The band of the N-N stretch of NH2 bonded to Hf and N (mixed with the wag of NH2 bonded to Hf and N; one mode per cell) at the reacting site after the step O-HfCl3* + N2H4 → O-HfCl2(NHNH2)* + HCl (earlier: HfCl4 binds at O-H and loses Cl as HCl) on α-cristobalite SiO2(101) with 4.9 single silanols per nm² (1.6 nm² cell) was studied in rev-vdW-DF2 (remark: not checked against measurements; the product may have lower forms), where its IR intensity per cell with the field normal to the surface equals 0.2 km/mol. Within r2SCAN+rVV10, the band of the bend of NH bonded to two Si (mixed with the antisymmetric Si-N stretch of NH bonded to two Si; the higher in wavenumber of 2 such; one mode per cell) at the reacting site before the step N-H* + N-HfCl3* → (N)2HfCl2* + HCl (earlier: HfCl4 binds at N-H and loses Cl as HCl) on β-Si3N4(0001) functionalized with NH2 at 6.0/nm² and NH at 6.0/nm² (cell area 1.5 nm²) (remark: not checked against measurements) is found to have an IR intensity per cell with the field normal to the surface of 6.1 km/mol. Within r2SCAN+rVV10, the band of the scissor of PH2 bonded to Si (one mode per cell) at the reacting site after the step PH3(g) → PH2* + H* (at the two atoms of one dimer (bare Si and bare C)) on clean Si(001)-2×1 (2.4 nm² cell) (remark: not checked against measurements; the product may have lower forms) is found to have an IR intensity per cell with the field normal to the surface of 2.3 km/mol. Within r2SCAN+rVV10, the band of the Hf-O stretch of O bonded to Hf and Si (mixed with the bend of SiH bonded to Hf and two O; the lower in wavenumber of 2 such; one mode per cell) at the reacting site after the step O-H* + SiH3(NSi2H6) → O-SiH3* + disilazane on hydroxylated monoclinic HfO2(-111), with 2.3 terminal OH and 2.3 bridging OH per nm² (1.3 nm² cell) (remark: not checked against measurements; the product may have lower forms; less sure, as it couples to atoms that were held) is found to have an IR intensity per cell with the field normal to the surface of 5.4 km/mol. Within DFT-PBEsol, the band of the symmetric Mo-O stretch of O bonded to Mo (one mode per cell) at the reacting site after the step O-H* + MoO2Cl2 → O-MoO2Cl* + HCl on a-InGaZnO4 surface at a coverage of 6.9 OH/nm² (cell area 1.2 nm²) (remark: not checked against measurements; one small patch, and a learned potential made the glass; the product may have lower forms; rough, from few k-points) is found to have an absolute IR intensity A per cell (E ∥ surface, both directions summed) of 23 km/mol. The band of the rock of CH3 bonded to Si (the lower in wavenumber of 2 such; 3 modes per cell) at the reacting site after the step SiMe3* → SiMe2* + Me* (earlier: SiMe3(NMe2) dissociates at its bond to NMe2) on clean Ru(0001) surface (cell area 1.0 nm²) was studied in DFT-PBEsol (remark: not checked against measurements; the product may have lower forms), where its IR intensity per cell with the field normal to the surface equals 11 km/mol.